crystal; symmetry; system; theory; surface formation energy [J/m²]
HfMg2Pt3(10-10) surface; P-3m1; 11.8 Å slab; r²SCAN; 1.64